First-principles data

MnZrO3 (R3c), neutral O vacancy, O-rich | r²SCAN+U | ΔEf: 6.6 eV
cubic titanium(IV) carbide, neutral C monovacancy, C-rich limit | r²SCAN | ΔEf: 0.7 eV
ordered Cd0.4Zn0.6S (R3m), neutral Cd monovacancy, Cd-rich limit | r²SCAN+rVV10 | ΔEf: 3.6 eV
GaIrCe (Pnma), neutral Ga monovacancy, Ga-rich limit | r²SCAN | ΔEf: 2.1 eV